Calculated properties

When a surface O atom (bonded to 3 Al, and to Zr of the adsorbate; level with the adsorbate-free surface's top heavy atom) beside intact adsorbed ZrCp(NMe2)3 on clean α-Al₂O₃(0001) (coverage 0.73 per nm²) is calculated with PBEsol ΔSCF on r2SCAN+rVV10 geometries (remark: its lab check passed, but had no case like this; partly dissociated, with a bond stretched by over 18%; at best metastable, as a reacted form is lower), the O 1s XPS binding energy referred to the vacuum level of the surface before adsorption and calibrated to a single measured peak is 536.14 eV and the O 1s BE shift from the substrate signal is 0.68 eV.